| formula | system | theory | remark | result |
|---|---|---|---|---|
| reaction Ru(PhEt)* → Ru(cyclo[C(CHCH3)CHCHCHCHCH])* + H* on Ru(10-11) | PhEt: ethylbenzene | rev-vdW-DF2 | this method missed its lab check | intrinsic activation energy of the surface step, from the adsorbed reactant 0.55 eV |
| a parallel bilayer of WS2 in AbA BcB stacking | under a vertical pressure of 2 GPa, sites lettered from the bottom, anions in capitals | r2SCAN+rVV10 | not checked against measurements | Δne transferred from the lower to the upper layer 2.77 ×10¹² cm⁻² |
| bare W(110) slab | reaction [C4H11O3Si]* + Mo(CO)6 → [C4H11O3Si]Mo(CO)5* + CO at a full inhibitor layer of butyltrihydroxysilane (bound by Si(nBu)(OH)3 → SiC4H11O3* + ½ H2; 5.4 per nm²), 1.48 nm² cell, gas at 10 Pa | transition-state theory on optB88-vdW//r2SCAN+rVV10 | not checked against measurements; from a constrained structure, not a true saddle; the final products' energy is unknown; with estimated vibrations | lg(r_net / s⁻¹) per site, competing pathways excluded, T = 150 °C -49.6; lg(r_net / s⁻¹) per site, competing pathways excluded, T = 250 °C -40.6; lg(r_net / s⁻¹) per site, competing pathways excluded, T = 350 °C -34.5 |
| gaseous MoH(cyclo[CH2CHCHCHCHCHCH])(OB(OSiH3)2)(CO)2 | - | ωB97X-D3(BJ) | - | dipole moment 5.39 D |
| two H at a single O vacancy site in amorphous In Ga oxide with In and Ga in the atomic ratio 1:5 | mean over sites | DFT (r2SCAN) | a learned potential made the glass; not checked against measurements | lowest barrier for a single H hop between metal atoms, charge state 0 0.99 eV; minimum single-hop activation energy for 2 M–H → M–H + OH (q = 0) 1.20 eV; minimum activation barrier for one-step recombination of two metal-bound H into H₂ at charge 0 1.45 eV |
| GaN(0001), with OH on three in four of the top Ga atoms and H2O on the rest, after replacing 2.9 OH per nm² by Cl | reaction OH(surface) + 1/2 Cl2(g) → Cl(surface) + 1/2 O2(g) + 1/2 H2(g), 1.05 nm² cell | RPBE//r2SCAN+rVV10 | not checked against measurements; the polar slab has an unscreened field; the starting surface has a lower form | average ΔE of reaction over the coverage range from zero to the present coverage 1.06 eV |
| amorphous SiO2 with 4.1 OH per nm² | reaction RuCpEt(CO)2 → Ru(C5H5)Et(CO)* + CO (RuCpEt(CO)2 = dicarbonyl(cyclopentadienyl)(ethyl)ruthenium), 1.45 nm² cell | ωB97M-V//r2SCAN+rVV10 | not checked against measurements; one patch of a glass that a learned potential made; the slab has a lower form | adsorbed-product state energy with respect to the isolated reactants 0.66 eV; overall reaction energy, separated reactants to separated products 0.95 eV; ΔEr for non-interacting reactants going to non-interacting products, with the surface annealed 0.78 eV; E_des of the gaseous product 0.29 eV |
| Mg at the Σ3 (112)[1-10] symmetric tilt grain boundary (coherent twin) in bcc Mo | substituting for Mo, 8.22 solute atoms per nm² | LAK + Landauer transport | the same calculation in r2SCAN missed its lab check on pure metals' clean boundaries; the solute hardly binds there; the solute's site lies off the boundary plane; the solute changed the boundary's structure; may not be converged | excess specific resistance relative to the clean boundary 0.405 fΩ m²; ASR (area-specific resistance) 1.08 fΩ m²; 1 − T̄ (T̄ = mean electron transmission probability) 55.5 %; Landauer conductance divided by cross-sectional area 0.5132 ×10¹⁵ S/m² |
| amorphous InGaZnO_x (In/Ga/Zn molar ratio 1/3/2) | O atom (bonded to 1 In and 3 Zn; 3.96 Å from the defect) at an O vacancy (charge +2; the missing O was bonded to 1 In and 3 Ga; nearest metals Ga at 2.2 Å, In at 2.3 Å, Ga at 2.5 Å, Ga at 2.6 Å and Ga at 3.0 Å) | HSE06 on r2SCAN geometries | such values missed their lab check; a learned potential made the glass | ¹⁷O quadrupolar coupling constant C_Q 1.61 MHz |
| the gas-phase dissociative electron attachment e⁻ + SiMe3I → SiMe3 + I⁻ | - | ωB97M-V//ωB97X-D3(BJ) | not checked against measurements | minimum energy thermochemically required for the reaction at 0 K 0.61 eV |
| wurtzite Zn₀.₆₇Mg₀.₃₃O with zirconium substituted on 2.08% of cation sites and a compensating cation-vacancy concentration of 2.08% of cation sites | stress-free, one quasi-random Zn30Mg16ZrO48 cell | r2SCAN+rVV10 | - | mean Z*⊥(Zn), perpendicular to c 2.01 e; average Born effective charge of Zn along the c axis 2.05 e; mean Z*⊥(Mg), perpendicular to c 1.89 e; average Born effective charge of Mg along the c axis 2.01 e; mean Z*⊥(Zr), perpendicular to c 4.03 e; average Born effective charge of Zr along the c axis 4.76 e |
| H interstitial in 2:2:1 (In:Ga:Zn) amorphous In-Ga-Zn oxide | mean over samples | DD-PBE0 + transition-state theory with r2SCAN prefactors | a learned potential made the glass; the activation energy is too high, to judge by measurements | Ea of defect diffusion in charge state +1, 100–400 °C 1.29 eV |
| the gas-phase reaction RhF3 + NH3 → RhF2(NH2) + HF | - | CCSD(T)//PBE0-D3(BJ) | not checked against measurements; a ground state's spin is unsure; the program warned about an electronic state; a large T1 diagnostic | reaction enthalpy change, ΔH_rxn (298 K) -118.9 kJ mol⁻¹ |
| gaseous Co(EtCp) | name: (ethylcyclopentadienyl)cobalt | ωB97M-V//ωB97X-D3(BJ) | - | vertical ionisation energy (VIE) 6.53 eV; IE_ad 6.50 eV |
| gallium monoarsenide | Cd replacing Ga, charge -1 | DFT-PBEsol | - | shortest Cd–As distance around Cd (×4) 2.56 Å; stretching force constant between cadmium and each of its 4 nearest arsenic atoms 5.7 eV/Å² |
| gallium–hafnium neutral-atom pair in isolation | lowest electronic state found, relative to the separate atoms | scalar-relativistic Hartree-Fock | not checked against measurements | interatomic potential at 0.35 Å 7834.6 eV; interatomic potential at 0.4 Å 5277.0 eV; interatomic potential at 0.45 Å 3688.4 eV; interatomic potential at 0.5 Å 2648.0 eV; interatomic potential at 0.6 Å 1418.8 eV; interatomic potential at 0.7 Å 773.3 eV |